Computed values

1. amorphous InGaZnO4 with a low mass density of 5.53 g cm⁻³, O atom (bonded to 1 Ga and 2 Zn at 1.83 to 1.91 Å), defect-free, quenched sample 3: r²SCAN with semicore states (remark: such values missed their lab check; a learned potential made the glass) oxygen-17 quadrupolar coupling C_Q 4.63 MHz